Task: estimate the transition-state theory on r2SCAN+rVV10 result for the reaction GaCH3(g) + H* → GaH(CH3)* (insertion in a surface bond) at a surface Ge atom next to Ge on H/Si(001)-(2×1) surface (2.36 nm² cell) (remark: not checked against measurements).
Answer: log10 of the first-order rate constant in s⁻¹ for barrier crossing from the adsorbed state at 800 °C 9.0 and log10 of the first-order rate constant in s⁻¹ for barrier crossing from the adsorbed state at 1000 °C 9.5

Task: estimate the transition-state theory on r2SCAN+rVV10 result for the reaction ZrCl4 → ZrCl3* + Cl* (dissociative adsorption) on clean α-quartz SiO2(0001) with its dangling bonds closed by Si-O-Si linkages (1.44 nm² cell) (remark: this method missed its lab check on barriers; may be largely strain).
Answer: log10 of the first-order rate constant in s⁻¹ for barrier crossing from the adsorbed state at 300 °C -22.3 and log10 of the first-order rate constant in s⁻¹ for barrier crossing from the adsorbed state at 400 °C -17.2

Q: What does transition-state theory on RPBE//r2SCAN+rVV10 give for the reaction Cl* + SiMe3* → SiMe3Cl (ligand's removal by a reducing agent's fragment; following SiMe3Cl → SiMe3* + Cl*; the grafted Si is bonded to one Rh of the surface) on bare Rh(111) facet (0.99 nm² cell) (remark: not checked against measurements; its electronic state is in doubt; r2SCAN+rVV10's magnetism here may be an artefact)?
A: The log k (base 10, s⁻¹), 100 °C is -7.2, the log k (base 10, s⁻¹), 200 °C is -3.0, the log k (base 10, s⁻¹), 300 °C is -0.2 and the log k (base 10, s⁻¹), 400 °C is 1.7.

Task: estimate the transition-state theory on RPBE//r2SCAN+rVV10 result for the etch step (*NH)2(*O)SiF + HCl(g) → (*NH)(*O)SiClF + *NH2 (HCl breaking the Si-N back bond) on a-Si2N2O (1.7 NH2 nm⁻², 3.4 OH nm⁻², 3.4 NH nm⁻²) (at the Si that starts bonded to F at 1.59, O at 1.64, N at 1.69 and N at 1.71 Å, whose 1.71 Å bond breaks, 1.18 nm² cell) (remark: r2SCAN+rVV10 missed its lab check on barriers; a higher saddle may lie on the way; a proton is already shared or passed in the adsorbed state; its edge-sharing tetrahedra may be unusually reactive; one patch of a glass that a learned potential made; one site of one small amorphous model; the saddle covers only a later part of the step; the surface is metastable, as it has a lower form).
Answer: base-10 logarithm of the first-order rate constant in s⁻¹ for reaction of the adsorbed reactant at 25 °C -5.7, base-10 logarithm of the first-order rate constant in s⁻¹ for reaction of the adsorbed reactant at 250 °C 2.1 and base-10 logarithm of the first-order rate constant in s⁻¹ for reaction of the adsorbed reactant at 600 °C 6.3

Task: estimate the transition-state theory on rev-vdW-DF2//r2SCAN+rVV10 result for the reaction CH3* → CH2* + H* (decomposition of an adsorbed fragment; the group's H moves to a surface N atom that is three or more bonds from its site, and its C atom bonds to a surface In atom that is two bonds from its site) at two bonded surface atoms (In-CH3 and N-H) on InN (10-10) surface, otherwise clean (1.61 nm² cell) (remark: r2SCAN+rVV10 missed its lab check on barriers; its electronic state is in doubt; the path was followed in a higher electronic state).
Answer: log k (base 10, s⁻¹), 400 °C 4.5, log k (base 10, s⁻¹), 550 °C 5.9 and log k (base 10, s⁻¹), 700 °C 6.9

Q: What does transition-state theory on r2SCAN+rVV10 give for the ligand transfer Cl* + Al(CH3)3 → CH3* + AlCl(CH3)2, which hands CH3 to a top Co atom (originally bonded to 5 Cl) on CoCl2(10-14) (1.49 nm² cell) (remark: this method missed its lab check on barriers; a higher saddle may lie on the way; a lower path may exist; the products lie above the transition state)?
A: The log10 of the first-order rate constant in s⁻¹ for reaction of the adsorbed reactant at 150 °C is 2.9, the log10 of the first-order rate constant in s⁻¹ for reaction of the adsorbed reactant at 250 °C is 4.9 and the log10 of the first-order rate constant in s⁻¹ for reaction of the adsorbed reactant at 350 °C is 6.3.

Task: estimate the transition-state theory on RPBE//r2SCAN+rVV10 result for the reaction AsH* → As* + H* (decomposition of an adsorbed fragment; the group's H moves to a surface Si atom that is two bonds from its site) bridging the two atoms of one dimer (Si and Si) on otherwise clean Si(001)-2×1 (2.36 nm² cell) (remark: r2SCAN+rVV10 missed its lab check on barriers; a spin crossing wasn't calculated; the path was followed in a higher electronic state).
Answer: log k (base 10, s⁻¹), 400 °C 8.4, log k (base 10, s⁻¹), 600 °C 9.4, log k (base 10, s⁻¹), 800 °C 10.1 and log k (base 10, s⁻¹), 1000 °C 10.5

Task: estimate the transition-state theory on HSE06-D3(BJ)//r2SCAN+rVV10 with a CCSD(T) cluster correction result for the etch step (*N)2(*NH)Si(CF3) + HCl(g) → (*N)2(*NH)SiCl + CHF3(g) (HCl replacing CF3) on NH2/NH-terminated β-Si3N4(0001) (6.0 NH2/nm², 6.0 NH/nm²) (1.50 nm² cell) (remark: r2SCAN+rVV10 missed its lab check on barriers; a higher saddle may lie on the way; a proton is already shared or passed in the adsorbed state).
Answer: base-10 logarithm of the first-order rate constant in s⁻¹ for reaction of the adsorbed reactant at 25 °C -39.8, base-10 logarithm of the first-order rate constant in s⁻¹ for reaction of the adsorbed reactant at 250 °C -16.7 and base-10 logarithm of the first-order rate constant in s⁻¹ for reaction of the adsorbed reactant at 600 °C -4.3